| Compound | Case | Functional | Remark | Result |
|---|---|---|---|---|
| exit-channel complex of the gas-phase ZrF4 + SiH4 → Zr(SiH3)F3 + HF silylation | singlet state | ωB97X-D3(BJ) | - | entropy at 298 K and 1 bar relative to the separated reactants -109.3 J/(mol K); total Hirshfeld charge on the first reactant's atoms -0.09 e |
| single He atom on freestanding graphene with a pore formed by removing one C₆ ring and replacing the 6 edge atoms with O | - | r²SCAN+rVV10 | r2SCAN+rVV10 missed its lab check on the few such cases measured | energy relative to the free gas (at the transition state for passing through) 0.007 eV; adsorption energy (in its physisorption well, negative if bound) -0.017 eV; barrier to pass through the sheet from its physisorption well 0.024 eV |
| free-standing monolayer 1T-PtSe2 with one Pt vacancy and one adsorbed Au atom | at the transition state for crossing the sheet | r²SCAN+rVV10 | the spin state depends on the k-mesh | Hirshfeld moment of Au 0.17 μB; net spin moment 1 μB |
| H adatom overlayer on Al/Ir-terminated IrAl(110) | A = 1.02 nm² | rev-vdW-DF2 | - | work function (23.5 per nm²) 5.28 eV; mean Bader charge per adsorbate (23.5 per nm²) -0.28 e |